formula, symmetry, system, method, remark, activation energy for dissociative chemisorption of H2(g) (ML potential energies and geometries) [eV], transition-state energy for H2 dissociation (MLIP energies and geometries) [eV], "H2 dissociation final-state energy E_FS (adjacent fragments, ML potential energies and geometries) [eV]"
rock-salt ZrN, Fm-3m, (100) surface, "PET-MAD, on structures that it relaxed and DFT didn't", "on (100), next to N and Zr", 0.83, 0.83, 0.74